Computed values

harmonic transition-state theory on RPBE//rev-vdW-DF2 predicts that the transfer of the acetylacetonate ligand from adsorbed Al(N(CH3)2)2(acac) to the Al/Ru-terminated RuAl(110) surface to leave adsorbed Al(N(CH3)2)2 (acac: acetylacetonate) (remark: the reactant is unbound in this method, so this means little) has a log10 of the rate constant of the forward reaction in s⁻¹ at 200 °C of 9.4, a log10 of the rate constant of the forward reaction in s⁻¹ at 300 °C of 10.2 and a log10 of the rate constant of the forward reaction in s⁻¹ at 400 °C of 10.7. harmonic transition-state theory on rev-vdW-DF2 gives the reaction CH3CH(CH3)NCC* → CH3CH(CH3)N* + C2* on Co/Si-terminated CoSi2(110) (remark: this method missed its lab check on barriers) a log10 of the rate constant of the forward reaction in s⁻¹ at 200 °C of 7.5, a log10 of the rate constant of the forward reaction in s⁻¹ at 300 °C of 8.5, a log10 of the rate constant of the forward reaction in s⁻¹ at 400 °C of 9.3 and a log10 of the backward rate constant in site⁻¹ s⁻¹ at 300 °C and unit coverages of 4.4. harmonic transition-state theory on RPBE//rev-vdW-DF2 gives the reaction Al(CH3)2* + CuCl* → Al(CH3)2Cl* + Cu* on Al/Cu-terminated η2-CuAl(001) (axes b < c < a) a 200 °C forward rate constant per site at unit coverages, log10(k/s⁻¹) of 10.0, a 300 °C forward rate constant per site at unit coverages, log10(k/s⁻¹) of 10.6, a 400 °C forward rate constant per site at unit coverages, log10(k/s⁻¹) of 10.9 and a log10 of the backward rate constant in site⁻¹ s⁻¹ at 300 °C and unit coverages of 10.8. harmonic transition-state theory on optB88-vdW//rev-vdW-DF2 gives the surface reaction CHCCHCCO_ads → CHCCHC_ads + CO_ads over Rh(100) (remark: the same calculation in rev-vdW-DF2 missed its lab check on barriers) a log10 of the rate constant of the forward reaction in s⁻¹ at 200 °C of 7.0, a log10 of the rate constant of the forward reaction in s⁻¹ at 300 °C of 8.1, a log10 of the rate constant of the forward reaction in s⁻¹ at 400 °C of 8.8, a log10 of the backward rate constant in site⁻¹ s⁻¹ at 300 °C and unit coverages of 0.6 and a log₁₀ of the surface reaction probability per collision from the gas phase at 300 °C of 0.0. harmonic transition-state theory on RPBE//rev-vdW-DF2 gives the reaction Ru(Me-amd)2(CO)2* → Ru(Me-amd)(CO)2* + Me-amd* on Ru(10-15) precovered with 17.7 Si per nm² (1.69 nm² cell, Me-amd: N,N'-dimethylacetamidinate) (remark: the surface itself rearranges; the layer is metastable; DFT didn't follow the whole path) a log10 of the rate constant of the forward reaction in s⁻¹ at 200 °C of 6.8, a log10 of the rate constant of the forward reaction in s⁻¹ at 300 °C of 7.7, a log10 of the rate constant of the forward reaction in s⁻¹ at 400 °C of 8.3 and a log₁₀ of the surface reaction probability per collision from the gas phase at 300 °C of -14.5. harmonic transition-state theory on RPBE//rev-vdW-DF2 predicts that the reaction Hf(NH3)CpCl* → Hf(NH3)(Cp)* + Cl* on Hf/N-terminated HfN(100) has a log10 of the rate constant of the forward reaction in s⁻¹ at 200 °C of 7.9, a log10 of the rate constant of the forward reaction in s⁻¹ at 300 °C of 8.8 and a log10 of the rate constant of the forward reaction in s⁻¹ at 400 °C of 9.4. harmonic transition-state theory on RPBE//rev-vdW-DF2 gives the reaction Ir(CO)3* → Ir(CO)2* + CO* on Ir(100) a log10 of the rate constant of the forward reaction in s⁻¹ at 200 °C of 13.0, a log10 of the rate constant of the forward reaction in s⁻¹ at 300 °C of 13.1, a log10 of the rate constant of the forward reaction in s⁻¹ at 400 °C of 13.1 and a log10 of the backward rate constant in site⁻¹ s⁻¹ at 300 °C and unit coverages of 7.9. harmonic transition-state theory on r²SCAN+rVV10//rev-vdW-DF2 predicts that CH3CH2I* → C2H5* + I* on Mo(110) precovered with 5.3 I/nm² (lateral cell area: 1.12 nm²) (remark: the same calculation in rev-vdW-DF2 missed its lab check on clean surfaces' barriers) has a log10 of the rate constant of the forward reaction in s⁻¹ at 200 °C of 5.6, a log10 of the rate constant of the forward reaction in s⁻¹ at 300 °C of 6.9 and a log10 of the rate constant of the forward reaction in s⁻¹ at 400 °C of 7.8. harmonic transition-state theory on optB88-vdW//rev-vdW-DF2 predicts that the reaction Ti(CH2)* → Ti* + CH2* on Si/Ti-terminated Ti5Si3(0001) (remark: the same calculation in rev-vdW-DF2 missed its lab check on barriers; the program warned about an electronic state; the saddle has no imaginary mode on a rigid slab) has a log10 of the rate constant of the forward reaction in s⁻¹ at 200 °C of 12.4, a log10 of the rate constant of the forward reaction in s⁻¹ at 300 °C of 12.4, a log10 of the rate constant of the forward reaction in s⁻¹ at 400 °C of 12.5 and a log10 of the backward rate constant in site⁻¹ s⁻¹ at 300 °C and unit coverages of 9.7. harmonic transition-state theory on RPBE//rev-vdW-DF2 gives the dmap (1-dimethylamino-2-propoxide) elimination step Al(dmap)I2* → AlI2* + dmap* on Al-terminated NiAl(100) (dmap: 1-dimethylamino-2-propoxide) (remark: close to its periodic image, so may depend on the cell's size) a log10 of the rate constant of the forward reaction in s⁻¹ at 200 °C of 7.3, a log10 of the rate constant of the forward reaction in s⁻¹ at 300 °C of 8.4, a log10 of the rate constant of the forward reaction in s⁻¹ at 400 °C of 9.1 and a log₁₀ of the surface reaction probability per collision from the gas phase at 300 °C of -0.5. harmonic transition-state theory on rev-vdW-DF2 gives the reaction Co(acac)3* → Co(CH3C(O)CHC(CH2)O)(acac)2* + H* on Co/Si-terminated CoSi(100) precovered with 20.5 Co per nm² (1.56 nm² cell, acac: acetylacetonate) (remark: this method missed its lab check on clean surfaces' barriers; may be too fast, as any rise to the separated fragments isn't counted) a log10 of the rate constant of the forward reaction in s⁻¹ at 200 °C of 12.8, a log10 of the rate constant of the forward reaction in s⁻¹ at 300 °C of 12.8, a log10 of the rate constant of the forward reaction in s⁻¹ at 400 °C of 12.9 and a log₁₀ of the surface reaction probability per collision from the gas phase at 300 °C of 0.0. harmonic transition-state theory on r²SCAN+rVV10//rev-vdW-DF2 gives the reaction Zr(MeCp)(CH3)* → Zr(CH3)* + (MeCp)* on Al-terminated D023-ZrAl3(110) (remark: the same calculation in rev-vdW-DF2 missed its lab check on barriers) a log10 of the rate constant of the forward reaction in s⁻¹ at 200 °C of -12.6, a log10 of the rate constant of the forward reaction in s⁻¹ at 300 °C of -7.8, a log10 of the rate constant of the forward reaction in s⁻¹ at 400 °C of -4.4 and a log10 of the backward rate constant in site⁻¹ s⁻¹ at 300 °C and unit coverages of 3.0.